Fe6InRh5O18 (P-31m) by r2SCAN+U (remark: the magnetic order is undecided) → largest local moment 3.78 Bohr magnetons, saturation magnetisation μ_0M_s 0.35 T, magnetic energy difference ΔE = E_other − EFM (lowest-energy other order) -247.4 meV per magnetic atom
Au2UTe6 (I4/mmm) by r2SCAN+rVV10 (remark: the magnetic order is undecided) → magnetization M 0.28 Bohr magnetons per atom
TaNbW2S8 (Pmm2) by r2SCAN+D4 → ρ 6.54 g/cc, formation energy ΔEcp relative to the most competing phases 18 meV/atom, N(EF) 0.36 per eV per atom
FeGe2As (R3m) by r²SCAN → bulk modulus K 66 GPa